[PBEsol+SOC] Fe2Co2Al7 intermetallic (space group C2/m), (010) slab, 3.7 Å slab: near-Fermi-level density of states (DOS, window half-width ≈ 0.2 eV) = 0.953 states/eV per atom, largest atomic spin magnetic moment = 1.404 μB, largest magnitude of the atomic orbital moment μL = 0.087 μB
[HISS] Hf5Ru4In intermetallic (space group P4/mmm), (110) slab, 9.0 Å slab: near-Fermi-level density of states (DOS, window half-width ≈ 0.2 eV) = 0.445 states/eV per atom
[HISS] PdAuBi6 (space group R-3), (11-20) surface, 3.5 Å film (remark: doubtful): near-Fermi-level density of states (DOS, window half-width ≈ 0.2 eV) = 0.444 states/eV per atom
[DFT-r2SCAN] La2Pd4P3 (space group I-4m2), (100) surface, 8.3 Å film: near-Fermi-level density of states (DOS, window half-width ≈ 0.2 eV) = 0.503 states/eV per atom